| Formula | Space group | Method | Result |
|---|---|---|---|
| KNpBr₆ | C2/m | r²SCAN+rVV10 | nearest-neighbour bond length d(Np–Br) 2.67 Å; nearest-neighbour bond length d(K–Br) 3.25 Å |
| Sc₂MoFe₃ | P6₃/mmc | r2SCAN | dNN(Fe–Fe) 2.47 Å; nearest-neighbour bond length d(Mo–Fe) 2.55 Å; nearest-neighbour bond length d(Sc–Fe) 2.92 Å |
| LaPd₂Bi₂ | P4/nmm | r²SCAN+rVV10 | nearest-neighbour bond length d(Pd–Bi) 2.64 Å; nearest-neighbour bond length d(La–Pd) 3.45 Å |
| Yb₃AgO₆ | P-1 | r2SCAN | nearest-neighbour bond length d(Ag–O) 2.00 Å; nearest-neighbour bond length d(Yb–O) 2.18 Å |
| CsTl₂Mn₃Cl₉ | R-3m | r²SCAN+U+rVV10 | nearest-neighbour bond length d(Mn–Cl) 2.49 Å; nearest-neighbour bond length d(Cs–Cl) 3.53 Å; nearest-neighbour bond length d(Tl–Cl) 3.53 Å |
| NiTcCl₆ | P-31m | r²SCAN+U+rVV10 | nearest-neighbour bond length d(Tc–Cl) 2.36 Å; nearest-neighbour bond length d(Ni–Cl) 2.40 Å |
| Au2InAl2 | P63/mmc | r2SCAN | nearest-neighbour bond length d(Au–Al) 2.56 Å; nearest-neighbour bond length d(Au–In) 2.85 Å |
| KBa3RuO6 | R-3c | r2SCAN | nearest-neighbour bond length d(Ru–O) 2.00 Å; nearest-neighbour bond length d(K–O) 2.61 Å; nearest-neighbour bond length d(Ba–O) 2.72 Å |
| Ba₃Pd₇B₂ | R-3m | r2SCAN | nearest-neighbour bond length d(Pd–B) 2.18 Å; dNN(Pd–Pd) 2.83 Å; nearest-neighbour bond length d(Ba–Pd) 3.21 Å |
| Y₈Ga₃Te₄Se | R-3m | r²SCAN+rVV10 | nearest-neighbour bond length d(Y–Ga) 2.89 Å; nearest-neighbour bond length d(Y–Se) 2.94 Å; nearest-neighbour bond length d(Y–Te) 3.09 Å |
| CoRuO₄ | I4₁md | r²SCAN+U | nearest-neighbour bond length d(Co–O) 1.89 Å; nearest-neighbour bond length d(Ru–O) 1.90 Å |
| La₄RuSe₂S | P2/m | r²SCAN+rVV10 | nearest-neighbour bond length d(La–Ru) 2.77 Å; nearest-neighbour bond length d(La–S) 2.94 Å; nearest-neighbour bond length d(La–Se) 3.04 Å |
| Tl | Fm-3m | r2SCAN | dNN(Tl–Tl) 3.48 Å |
| RbLaP₄O₁₂ | P2₁ | r2SCAN | nearest-neighbour bond length d(P–O) 1.49 Å; nearest-neighbour bond length d(La–O) 2.45 Å; nearest-neighbour bond length d(Rb–O) 2.88 Å |
| CaMg₂Cu₂Si₂ | R-3m | r2SCAN | nearest-neighbour bond length d(Cu–Si) 2.41 Å; nearest-neighbour bond length d(Mg–Cu) 2.69 Å; nearest-neighbour bond length d(Ca–Si) 3.18 Å |
| Rb₂PaUSe₄ | P2/m | r²SCAN+rVV10 | nearest-neighbour bond length d(Pa–Se) 2.92 Å; nearest-neighbour bond length d(U–Se) 2.95 Å; nearest-neighbour bond length d(Rb–Se) 3.39 Å |
| RbCe₂Se₃ | P6₃/mmc | r²SCAN+rVV10 | nearest-neighbour bond length d(Ce–Se) 2.97 Å; nearest-neighbour bond length d(Rb–Se) 3.42 Å |
| LuAu₄ | I4/m | r2SCAN | dNN(Au–Au) 2.94 Å; nearest-neighbour bond length d(Lu–Au) 2.96 Å |
| ErNi9In2 | P4/mbm | r2SCAN | dNN(Ni–Ni) 2.36 Å; nearest-neighbour bond length d(Ni–In) 2.59 Å; nearest-neighbour bond length d(Er–Ni) 2.98 Å |
| CsNiCr₂O₈ | P-1 | r²SCAN+U | nearest-neighbour bond length d(Cr–O) 1.61 Å; nearest-neighbour bond length d(Ni–O) 1.87 Å; nearest-neighbour bond length d(Cs–O) 3.09 Å |
| Sr3Rh4Zn2 | C2/m | r2SCAN | dNN(Rh–Rh) 2.54 Å; nearest-neighbour bond length d(Rh–Zn) 2.57 Å; nearest-neighbour bond length d(Sr–Rh) 2.90 Å |
| Nb₈Fe | Fmmm | r2SCAN | nearest-neighbour bond length d(Nb–Fe) 2.75 Å; dNN(Nb–Nb) 2.75 Å |
| C6H4B2O4 | Pbca | r²SCAN+rVV10 | nearest-neighbour bond length d(C–H) 1.08 Å; nearest-neighbour bond length d(H–B) 1.18 Å; nearest-neighbour bond length d(C–O) 1.37 Å |
| La₄IrSn₂ | C2/m | r2SCAN | nearest-neighbour bond length d(La–Ir) 2.74 Å; dNN(Sn–Sn) 3.01 Å |
| BaAlSi | P-6m2 | r2SCAN | nearest-neighbour bond length d(Al–Si) 2.49 Å; nearest-neighbour bond length d(Ba–Al) 3.59 Å |
| SrCe₃S₆ | P2₁/m | r²SCAN+rVV10 | nearest-neighbour bond length d(Ce–S) 2.72 Å; nearest-neighbour bond length d(Sr–S) 3.07 Å |
| ZrNbCu | P4/nmm | r2SCAN | dNN(Cu–Cu) 2.67 Å; nearest-neighbour bond length d(Zr–Cu) 2.74 Å; dNN(Nb–Nb) 2.80 Å |
| TiCrMnIr | F-43m | r2SCAN | nearest-neighbour bond length d(Cr–Mn) 2.65 Å; nearest-neighbour bond length d(Ti–Cr) 2.65 Å; nearest-neighbour bond length d(Ti–Ir) 2.65 Å |
| Ac2Te2S | Cmc21 | r²SCAN+rVV10 | nearest-neighbour bond length d(Ac–S) 2.88 Å; nearest-neighbour bond length d(Ac–Te) 3.29 Å |
| Ag₂Cl₂F | Cc | r2SCAN | nearest-neighbour bond length d(Ag–F) 2.21 Å; nearest-neighbour bond length d(Ag–Cl) 2.51 Å |
| LaNbN₂ | Pnma | r2SCAN | nearest-neighbour bond length d(Nb–N) 2.13 Å; nearest-neighbour bond length d(La–N) 2.54 Å |
| Ca3PdAg3 | C2/m | r2SCAN | nearest-neighbour bond length d(Pd–Ag) 2.72 Å; dNN(Ag–Ag) 2.79 Å; nearest-neighbour bond length d(Ca–Pd) 2.99 Å; nearest-neighbour bond length d(Ca–Ag) 3.08 Å |